DFT results

Q: What does PET-MAD-S 1.6 (machine-learned potential) give for a (1 0 0)-oriented MgLaY surface (I4mm) (7.5 Å thick film)?
A: The surface formation energy is 0.91 J m-2.

Task: estimate the HSE06 result for a (1 1 0)-oriented SrCaHgP2 surface (Cmc2_1) (12.3 Å thick film).
Answer: surface formation energy 0.94 J m-2

Q: What does PBEsol give for nickel incorporated on the cobalt sublattice (site 4 of 5) in IrCo9 (P-6m2) (2.78% Ni doping)?
A: The DOS near EF (about ±0.4 eV) is 1.050 states/eV per atom, the spin polarization near EF is -32.68 %, the net spin magnetic moment per cell is 56.78 μ_B and the maximum atom-resolved spin moment is 1.670 μ_B.

Task: estimate the r²SCAN result for a (1 1 0)-oriented Ti2VSn surface (P4/mmm) (9.3 Å thick film).
Answer: DOS near EF (about ±0.2 eV) 1.249 states/eV per atom

Task: estimate the PBEsol result for a (0001)-oriented Li2ZnSi surface (P6_3/mmc) (16.3 Å thick film).
Answer: surface formation energy 0.44 J m-2

Q: What does PBEsol give for the (11-20) surface of Hf3ZrBi2As2 (P3m1) (9.8 Å film)?
A: The DOS near EF (about ±0.2 eV) is 0.528 states/eV per atom.

Q: What does TM give for a neutral Rh-on-In antisite in Ti3IrRhIn3 (P-6) (24-atom cell)?
A: The DOS near EF (about ±0.4 eV) is 0.645 states/eV per atom.

Task: estimate the mBEEF result for a neutral nitrogen vacancy (site 3 of 3) in YSc3In2N6 (C2) (relative to the pure elements, supercell of 36 atoms) (remark: doubtful: it includes the strain energy of another functional's geometry).
Answer: defect formation enthalpy ΔHf 3.30 eV

Q: What does LDA give for a (1 0 1)-oriented Mn5ZnGa4 surface (P4/mmm) (7.9 Å thick film)?
A: The computed band gap Eg is 0.00 eV.

Q: What does mBEEF give for Au4AgCu2Sn5 (P3m1)?
A: The DOS near EF (about ±0.4 eV) is 0.369 states/eV per atom.

Task: estimate the r2SCAN+rVV10 result for BaAu2P4 (Fddd).
Answer: computed largest eigenvalue gap in the neighborhood of the Fermi level 0.460 eV and computed gap between the highest occupied and lowest unoccupied levels 0.460 eV

Task: estimate the r²SCAN result for a (1 1 0)-oriented LaY3In2 surface (Pmc2_1) (4.7 Å thick film).
Answer: DOS near EF (about ±0.2 eV) 1.033 states/eV per atom